Task: estimate the an independent-particle absorption spectrum (r2SCAN+rVV10, shifted to HSE06's gap) result for SrTl2Cl4 in I4/mmm, no. 139 (gap: HSE06, wavelength: 589, thickness: 500).
Answer: Abbe number 23.0

Q: What does r2SCAN+D4 with independent particles and HSE06's gap give for SiPCl in Pnnm, no. 58?
A: The Abbe number is 14.9.

Task: estimate the an independent-particle absorption spectrum (r2SCAN+rVV10, shifted to HSE06's gap) result for RbSn2F5 in Fmm2 (remark: on HSE06's gap).
Answer: Abbe number 19.5 and absorption coefficient at 240 nm 42.53 per μm

Task: estimate the an independent-particle absorption spectrum (PBEsol, shifted to HSE06's gap) result for caesium disulfate in P1, no. 1 (gap: HSE06, wavelength: 589, thickness: 500).
Answer: Abbe number 71.5

Q: What does an independent-particle absorption spectrum (r2SCAN, shifted to HSE06's gap) give for BiGeSbO6 in P312 (gap: HSE06, wavelength: 589, thickness: 500)?
A: The Abbe number is 25.8.

Q: What does an independent-particle absorption spectrum (r2SCAN, shifted to G0W0's gap) give for LaSbO3 in I4mm (remark: on G0W0's gap)?
A: The Abbe number is 22.1, the absorption coefficient at 315 nm is 2.90 per μm, the birefringence at 315 nm is 0.155 and the refractive index at 315 nm is 2.43.

Task: estimate the an independent-particle absorption spectrum (r2SCAN, shifted to HSE06's gap) result for tetragonal potassium cadmium trifluoride (gap: HSE06, wavelength: 589, thickness: 500).
Answer: Abbe number 72.2

Q: What does r2SCAN with independent particles and HSE06's gap give for CaIrO3-type Al2O3 in Cmcm?
A: The Abbe number is 83.5.

Q: What does an independent-particle absorption spectrum (r2SCAN, shifted to HSE06's gap) give for AgSiF5 in I-4 (gap: HSE06, wavelength: 589, thickness: 500)?
A: The Abbe number is 85.1.

Task: estimate the an independent-particle absorption spectrum (r2SCAN+rVV10, shifted to HSE06's gap) result for ordered LiBr1.5Cl0.5O2 in P1, no. 1 (gap: HSE06, wavelength: 589, thickness: 500).
Answer: Abbe number 16.2

Q: What does an independent-particle absorption spectrum (r2SCAN+rVV10, shifted to HSE06's gap) give for AlKH2F2 in P4/mmm, no. 123 (gap: HSE06, wavelength: 589, thickness: 500)?
A: The Abbe number is 49.0.

Task: estimate the an independent-particle absorption spectrum (r2SCAN+rVV10, shifted to HSE06's gap) result for SnRbBrF2 in P2_1/m, no. 11 (remark: on HSE06's gap).
Answer: Abbe number 13.3

Q: What does an independent-particle absorption spectrum (r2SCAN+rVV10, shifted to HSE06's gap) give for NbKO2F2 in P2_1/m, no. 11 (gap: HSE06, wavelength: 589, thickness: 500)?
A: The Abbe number is 38.4.

Task: estimate the an independent-particle absorption spectrum (r2SCAN, shifted to HSE06's gap) result for GaF3 in R-3c (gap: HSE06, wavelength: 589, thickness: 500).
Answer: Abbe number 99.9

Q: What does an independent-particle absorption spectrum (r2SCAN+rVV10, shifted to HSE06's gap) give for Li3AgS2 in Ibam (gap: HSE06, wavelength: 589, thickness: 500)?
A: The Abbe number is 16.2.

Q: What does an independent-particle absorption spectrum (r2SCAN, shifted to HSE06's gap) give for CaBr2O4 in C2/m (gap: HSE06, wavelength: 589, thickness: 500)?
A: The Abbe number is 13.7.